Computed values

r2SCAN+rVV10//rev-vdW-DF2 predicts that the reaction CH3CHCHCH2* → CH2CHCHCH2* + H* on Ir(111) (remark: not checked against measurements) has a reaction energy (each species adsorbed separately) of -0.29 eV.
ωB97M-V//r2SCAN+rVV10 predicts that the reaction Hf(NEtMe)4 → Hf(NEtMe)3* + NEtMe* (Hf(NEtMe)4 = tetrakis(ethylmethylamido)hafnium) on amorphous Al2O3 with 7.2 OH per nm² (2.22 nm² cell) (remark: not checked against measurements; one patch of a glass that a learned potential made; the slab has a lower form) has a reaction energy (from the separated reactants to the adsorbed products, with the surface annealed) of -1.41 eV.
r2SCAN+rVV10//rev-vdW-DF2 predicts that the reaction cyclo[C(CH2CH3)CH2CH2CH2CH2CH]* → cyclo[C(CH2CH3)CH2CH2CH2CHCH]* + H* on Ru(0001) (remark: not checked against measurements) has a reaction energy (each species adsorbed separately) of -0.72 eV.
rev-vdW-DF2 on r2SCAN+rVV10 geometries gives the reaction Si-CH3 + H2S → Si-SH + CH4 of one molecule with one Si-CH3 bond in amorphous hydrogenated silicon carbonitride (a-SiCN:H) containing 39 at.% hydrogen (Si36N22C28H54 model) (at one 1.88 Å Si–C linkage selected for a low-energy saddle point, target Si bonded to 1 N and 3 C, leaving C to 3 H and 1 Si, with Si–C–X angles of 106°, 112° and 116°) (remark: the same calculation in r2SCAN+rVV10 missed its lab check on reaction energies; the glass is a bond-switching model) a reaction energy (from the free gas and the empty glass, with the by-product removed to the gas, negative if favourable) of -0.85 eV.
optB88-vdW//rev-vdW-DF2 predicts that HCOOH(a) → COOH(a) + H(a) on the Mo(110) surface with a preadsorbed chlorine density of 5.3 atoms/nm² (simulation cell of 1.12 nm² in the surface plane) (remark: not checked against measurements; the layer rearranges into a higher form than its reference, and a lower one may exist) has a reaction energy (each species adsorbed separately) of -0.45 eV.
optB88-vdW//r2SCAN+rVV10 gives the reaction O-H* + Hf(MeCp)2Me(OMe) → O-Hf(MeCp)2(OMe)* + CH4 (Hf(MeCp)2Me(OMe) = methoxo(methyl)bis(methylcyclopentadienyl)hafnium) on hydroxylated monoclinic ZrO2(-111), with 4.5 bridging OH per nm² (1.33 nm² cell) (remark: not checked against measurements; other bonds change too) a reaction energy (from the separated reactants to the adsorbed products) of -3.36 eV, a reaction energy (from the separated reactants to the separated products) of -3.11 eV and a desorption energy of the gaseous product of 0.25 eV.
rev-vdW-DF2 gives the reaction CH3CH(CH3)NCCH3* → CH3C(CH3)NCCH3* + H* on Si-terminated CoSi2(111) (remark: not checked against measurements) a reaction energy (each species adsorbed separately) of 0.60 eV.
RPBE//rev-vdW-DF2 gives the decomposition of the CoO adsorbate to Co and O adatoms on cobalt (0001) (remark: this method puts whole depositions too far uphill) a reaction energy (each species adsorbed separately) of -0.27 eV.
optB88-vdW//rev-vdW-DF2 gives Cl ligand detachment on Al-terminated RuAl(100) (Al(N(CH3)2)Cl → Al(N(CH3)2) + Cl, all species adsorbed) (remark: this method puts whole depositions too far uphill) a reaction energy (each species adsorbed separately) of 0.20 eV.
optB88-vdW//rev-vdW-DF2 predicts that the dissociation of adsorbed Rh(CH2CHCH2)2 into adsorbed Rh(CH2CHCH2)(CH2CHCH) and H on Rh(111) (remark: this method puts whole depositions too far uphill) has a reaction energy (each species adsorbed separately) of -0.41 eV.
ωB97M-V//r2SCAN+rVV10 predicts that the etch step *GaCl + Cl2(g) → *GaCl-Cl + Cl (on 1 N) (Cl2 splitting its Cl-Cl bond; once the site has reacted with 1 Cl2) on bare GaN(10-10) surface (lateral cell area of 0.99 nm²) (remark: not checked against measurements; other bonds change too; the product is barely a minimum; the product isn't quite the equation's) has a reaction energy (from the separated reactants to the product) of -2.40 eV.
r2SCAN+rVV10 gives the reaction Si-N + HBr → Si-Br + H-N of one molecule with one Si-N bond in a-Si2N2O (3 typical bonds, averaged) (remark: this method missed its lab check on reaction energies; a learned potential made the glass; many such bonds gave no path; at some sites the attacked bond doesn't fully break) a reaction energy (from the free gas and the empty glass, negative if favourable) of 1.88 eV.
optB88-vdW//rev-vdW-DF2 gives the reaction CH3C(CH2)N* → CH3C(CH)N* + H* on Al-terminated Al3Ta(110) (remark: not checked against measurements) a reaction energy (each species adsorbed separately) of 0.39 eV.
RPBE//rev-vdW-DF2 gives the reaction CH3C(CH2)NH* → CH3C(CH2)N* + H* on Ni/Si-terminated NiSi(111) (remark: not checked against measurements) a reaction energy (each species adsorbed separately) of -0.06 eV.
rev-vdW-DF2//r2SCAN+rVV10 gives the reaction [C7H17NO2Si]H* + Ru(EtCp)2 → [C7H17NO2Si]Ru(EtCp)* + EtCpH (Ru(EtCp)2 = bis(ethylcyclopentadienyl)ruthenium) at a full inhibitor layer of (3-aminopropyl)triethoxysilane (bound by APTES + H* → SiC7H18NO2* + C2H6O; 1.4 per nm²), less one molecule per cell, on amorphous SiO2 surface bearing 4.1 OH groups per nm² (lateral cell area: 1.45 nm²) (remark: not checked against measurements; one patch of a glass that a learned potential made; other bonds change too; the slab has a lower form) a reaction energy (from the separated reactants to the adsorbed products) of 0.57 eV.
r2SCAN+rVV10//rev-vdW-DF2 predicts that *AlClI → *AlCl + *I on the Al/Rh-terminated RhAl(110) facet (remark: this method puts whole depositions too far uphill; a pose with a barely broken bond is lower) has a reaction energy (each species adsorbed separately) of -0.71 eV.
PBE0-D3(BJ) on r2SCAN+rVV10 geometries predicts that the reaction Sr-O + H2O → Sr-OH + H-O of one molecule with one Sr-O bond in amorphous SrTiO3 (at one 2.76 Å bond picked for a low transition state, with the attacked Sr bonded to 7 O, and the leaving O to 2 Ti and 2 Sr at angles of 93°, 95° and 135° to the bond) (remark: the same calculation in r2SCAN+rVV10 missed its lab check on reaction energies; a learned potential made the glass; other bonds change too; the search is unsure in glasses with a metal; the attacked bond doesn't fully break) has a reaction energy (from the free gas and the empty glass, negative if favourable) of -0.71 eV.
r2SCAN+rVV10 predicts that the reaction SiH3* → SiH* + H2(g) (elimination from an adsorbed fragment; the group's H leaves with one of its own H atoms) at the two atoms of one dimer (Ge-SiH3 and Ge-H) on otherwise hydrogen-terminated Ge(001) 2x1 surface (2.56 nm² slab cell) (remark: not checked against measurements) has a reaction energy (to the separated products) of 2.01 eV, a reaction energy (to the adsorbed products, before desorption) of 1.97 eV and a desorption energy of the gaseous product of 0.04 eV.
r2SCAN+rVV10 gives the reaction [C4H10O3P]* + Ru(tmm)(CO)3 → [C4H10O3P]Ru(tmm)(CO)2* + CO (Ru(tmm)(CO)3 = tricarbonyl(trimethylenemethane)ruthenium) at a full inhibitor layer of butylphosphonic acid (bound by BuPO3H2 → PC4H10O3* + H*; 3.8 per nm²), less one molecule per cell, on clean C54-TiSi2(001) surface (lateral cell area: 1.57 nm²) (remark: not checked against measurements; the slab has a lower form) a reaction energy (from the separated reactants to the adsorbed products) of 0.59 eV and a reaction energy (from the separated reactants to the separated products) of 0.76 eV.
r2SCAN+rVV10//rev-vdW-DF2 gives the reaction CH3C(CH2)CH2* + O* → CH3C(CH)CH2* + OH* on the W(110) surface (remark: not checked against measurements) a reaction energy (each species adsorbed separately) of 0.84 eV.
r2SCAN on r2SCAN+rVV10 geometries predicts that the reaction P-O + HF → P-F + H-O of one molecule with one P-O bond in P-doped amorphous SiO2 (PSG) with eight Si atoms for every P atom (simulation cell Si32P4O74) (at a representative 1.56 Å P–O bond, attacked P coordinated by 4 O, leaving O by 1 P and 1 Si, P–O–Si angle 143°) (remark: the same calculation in r2SCAN+rVV10 missed its lab check on reaction energies; the glass is a bond-switching model) has a reaction energy (from the free gas and the empty glass, negative if favourable) of -0.07 eV.
rev-vdW-DF2//r2SCAN+rVV10 gives the reaction O-Hf(NMe2)3* + H2O → O-Hf(NMe2)2(OH)* + HNMe2 (co-reactant's ligand exchange; following O-H* + Hf(NMe2)4 → O-Hf(NMe2)3* + HNMe2; the grafted Hf is bonded to one O and one OH of the surface) on amorphous InGaZnO4 with 6.9 OH groups per square nanometer (1.16 nm² slab cell) (remark: not checked against measurements; one patch of a glass that a learned potential made; other bonds change too) a reaction energy (from the separated reactants to the separated products) of -0.88 eV, a reaction energy (from the separated reactants to the adsorbed products, before desorption) of -1.62 eV and a desorption energy of the gaseous product of 0.74 eV.
HSE06-D3(BJ)//r2SCAN+rVV10 predicts that the reaction Mo(MeCp)(CO)2(NO) → Mo(MeCp)(CO)(NO)* + CO (Mo(MeCp)(CO)2(NO) = dicarbonyl(methylcyclopentadienyl)(nitrosyl)molybdenum) on β-Si3N4(0001) surface terminated with 6.0 OH nm⁻² and 6.0 NH nm⁻² (lateral cell area: 1.50 nm²) (remark: not checked against measurements; the slab has a lower form) has a reaction energy (from the separated reactants to the adsorbed products) of 0.49 eV, a reaction energy (from the separated reactants to the separated products) of 0.58 eV and a desorption energy of the gaseous product of 0.09 eV.
r2SCAN+rVV10//rev-vdW-DF2 predicts that the AlH(CH3)2* + NiCl2* → AlH(CH3)2Cl* + NiCl* step on the (110) surface of NiAl with mixed Al/Ni termination (remark: this method puts whole depositions too far uphill) has a reaction energy (each species adsorbed separately) of 0.81 eV.
rev-vdW-DF2//r2SCAN+rVV10 gives the etch step (*Si)(*SiH)2SiF + F2(g) → (*SiH)2SiF2 + *SiF (F2 breaking the Si-Si back bond) on Si(110), with one H on each top Si atom (1.25 nm² cell) (remark: not checked against measurements) a reaction energy (from the separated reactants to the product) of -7.20 eV.
optB88-vdW//rev-vdW-DF2 gives surface decomposition of SiHI3* to SiI3* + H* on the Si termination of Mo3Si(110) (remark: not checked against measurements) a reaction energy (each species adsorbed separately) of -0.04 eV.
HSE06-D3(BJ)//r2SCAN+rVV10 gives the etch step (*Si)SiCl3 + H(g) → *Si• + SiHCl3(g) (H• breaking the last Si-Si back bond; once the site has reacted with 2 Cl2) on Si0.5Ge0.5(100) 2×1 with a single Cl bonded to each dimer atom (lateral cell area of 1.22 nm²) (remark: not checked against measurements; includes the strain of a crowded layer; one random arrangement of the alloy; other bonds change too) a reaction energy (from the separated reactants to the separated products) of -3.25 eV, a reaction energy (from the separated reactants to the adsorbed products, before desorption) of -3.64 eV and a desorption energy of the gaseous product of 0.39 eV.
rev-vdW-DF2 on r2SCAN+rVV10 geometries predicts that the reaction P=O + HF → P(F)-OH of one molecule with one P=O bond in Si28B6P4O75 glass (a borophosphosilicate with Si, B and P in the atomic proportions 14:3:2) (at one 1.46 Å bond picked for a low transition state and for a low product, with the attacked P bonded to 4 O, and the double bond's O to 1 P) (remark: the same calculation in r2SCAN+rVV10 missed its lab check on reaction energies; the glass is a bond-switching model) has a reaction energy (from the free gas and the empty glass, negative if favourable) of -0.40 eV.
r2SCAN+rVV10//rev-vdW-DF2 gives the formation of Al(CH3CH(CH2)CH3)2Cl* and Ir(CO)3* from Al(CH3CH(CH2)CH3)2* and IrCl(CO)3* on the Al/Ir termination of IrAl(110) (remark: this method puts whole depositions too far uphill; an adsorbate has partly split) a reaction energy (each species adsorbed separately) of -0.69 eV.
optB88-vdW//rev-vdW-DF2 predicts that the PF(a) → F(a) + P(a) dissociation step on the Al/Co-terminated CoAl(110) facet (remark: not checked against measurements) has a reaction energy (each species adsorbed separately) of -0.54 eV.
rev-vdW-DF2//r2SCAN+rVV10 predicts that the reaction BuPO3H2 → O2P(OH)Bu* + H* (by O-H scission; BuPO3H2 = butylphosphonic acid) on bare platinum(111) (lateral cell area: 1.07 nm²) (remark: not checked against measurements; its electronic state is in doubt) has a reaction energy (from the separated reactants to the adsorbed products) of -1.05 eV.
RPBE//rev-vdW-DF2 predicts that the decomposition SiHCl2* → SiCl2* + H* over Ni-terminated δ-Ni2Si(100), indexed with b < a < c (remark: not checked against measurements) has a reaction energy (each species adsorbed separately) of 0.19 eV.